Calculated properties

DFT (PBEsol) gives the (10-11) surface of Li2CeN2 (P-3m1) (10.7 Å film) a surface energy of 0.77 J/m².
DFT (PBEsol) predicts that Fe substituting for Pt (13-fold site) in Mg5Pt6Al (Immm) (1 in 12) has a substitution energy of 2.30 eV.
DFT (PBEsol) predicts that the point defect La_i[0] in LaAg3Sb2 (P-3m1, #164) (36-atom cell) has a calculated gap between filled and empty levels of 0.000 eV.
HSE06 hybrid DFT gives the CoNi (100) surface (Pnma, #62) (8.5 Å film) a work function of 4.52 eV.